## boundary diffusion of Br in fcc Rh along the Σ11 (113)[1-10] symmetric tilt boundary
PBEsol results
remark: the same calculation in r2SCAN missed its lab check
segregation energy relative to the most stable site in bulk Rh (negative = favourable): -0.71 eV